alpha-O [C2/m], at 4.5 GPa by HISS → calculated energy gap 4.55 eV
Cu2STe [R3m], at 4.5 GPa by GGA-PBEsol → mean density of states in a window of roughly ±0.4 eV centred on EF 0.625 states/eV per atom
PbSiC3 [R3m] by rMS-RPBEl (remark: doubtful: it includes the strain energy of another functional's geometry) → E_f 1.16 eV/atom
MoPSb [Cmc2_1], -1.6% biaxial strain parallel to (100) by GGA-PBEsol → mean density of states in a window of roughly ±0.2 eV centred on EF 0.239 states/eV per atom, E(ε) − E(0) 8.661 meV atom⁻¹, average in-plane stress (σxx + σyy)/2 (tensile > 0) -4.948 GPa
C12H10Cl2HgN2O4 [P-1] by vdW-DF-cx → calculated energy gap 2.23 eV
K4Cd4As2BiSb [I4mm] by PET-MAD-S 1.6 (machine-learned potential) → V/N 30.1 Å³/atom
In2Ga2La2O [I4/mmm] by r²SCAN → V/N 24.9 Å³/atom
InHf4C2Sb [P-6m2], 7.5 GPa by r²SCAN-L (remark: doubtful: the average over energy may be far from the value at the Fermi level itself, and can even change the other way) → mean density of states in a window of roughly ±0.2 eV centred on EF 0.346 states/eV per atom
NbLuSe4 [C2/c], -1% biaxial strain parallel to (001) by GGA-PBEsol → V/N 23.0 Å³/atom
Li5La [F-43m] by PET-OMAD-S (machine-learned potential) → compression modulus 15 GPa
Nb2PtAl3 [R-3m] by r²SCAN → V/N 15.6 Å³/atom
Ga2In2LuN5 [Immm] by SevenNet-0 (machine-learned potential) → V/N 11.9 Å³/atom